DFT results

1. orthorhombic Ti6TaPd9 (Fmmm, No. 69), metal: Li: r²SCAN lower limit of the electrochemical stability window vs. Li 0.20 V, Li capacity of the first reduction step 15 mAh/g